At the r2SCAN+rVV10 level, barium zincate (BaZnO2) in P3121 shows a static dielectric constant κ of 13.1. According to r2SCAN+D4, Sc(SCN)Cl2 in P-1 has a static dielectric constant κ of 6.4. According to r²SCAN, sodium thioarsenate (Na3AsS4) in I-43m has a static dielectric constant κ of 11.6. At the r2SCAN+rVV10 level, KLaCdAs2 in Cmc21 shows a static dielectric constant κ of 16.6. According to PBEsol, NaGeBr3 in R3c has a static dielectric constant κ of 20.4. According to HSE06, bismuth mercury beryllium fluoride (BiHg2BeF7) in P-1 has a static dielectric constant κ of 14.4. According to r2SCAN+rVV10, thallium actinium tin chloride (TlAcSnCl6) in P3 has a static dielectric constant κ of 17.3. According to r²SCAN, Cu2SiSe3 in Cc has a static dielectric constant κ of 12.3. At the r²SCAN level, lithium niobium molybdenum oxide (LiNbMoO6) in R3 shows a static dielectric constant κ of 28.9. At the r2SCAN+rVV10 level, scheelite-type silver perrhenate shows a static dielectric constant κ of 8.1. At the r²SCAN level, In2(CN2)3 in C2/m shows a static dielectric constant κ of 8.9. According to r²SCAN, BaSiN2 in I-42d has a static dielectric constant κ of 24.1.